DFT results

DFT (r2SCAN) gives the recoil ejection of HfCl from the surface of chlorinated monoclinic HfO₂(-111) with 2.3 terminal Cl per nm² and 6.9 bridging Cl per nm² (kick along the outward normal to the group HfCl as a whole, which has 5 Hf-O and 1 Hf-Cl bonds to the surface and whose Hf lies 2.30 Å below the highest atom, 1.31 nm² cell at 0 K) a ⟨d(Hf-O)⟩ to the surface before the kick of 2.11 Å, a bond length d_Hf–Cl to the substrate before the impulse of 2.72 Å, a Hf-Cl bond distance internal to the group, pre-kick of 2.42 Å, a Q_Bader(group) before recoil of 1.91 e, an atoms-in-molecules (AIM) charge on the kicked Hf before the impulse of 2.57 e and a mean Bader charge ⟨q_Cl⟩ of its bonding partners before the recoil of -0.65 e.